First-principles data

Ba3SnTi2O9 in P-3m1 / r²SCAN / calculated smallest direct gap 2.969 eV
NaSbSe2 in R-3m, +1.5% biaxial strain in the (11-20) plane, other dimensions held / Hartree-Fock / calculated smallest direct gap 6.214 eV [expt.: unstrained NaSbSe2 (Fm-3m): band gap = 1.3 eV (298 K, approximate)]
HgSO4 in Pmn21 / r²SCAN / calculated smallest direct gap 2.438 eV
ordered Mg0.8Zn0.2O in R-3m, at 6 GPa / r²SCAN / calculated smallest direct gap 4.470 eV
Tl2NaKI4 in P2/m, -1.5% uniaxial strain along [100] / revM11 / calculated smallest direct gap 7.698 eV
YCsSe2 in P-3m1 / BLYP / calculated smallest direct gap 2.122 eV
Bi2RaO6 in P-31m / r2SCAN+D3(BJ) / calculated smallest direct gap 1.863 eV
WScN3 in R3c / r²SCAN / calculated smallest direct gap 1.858 eV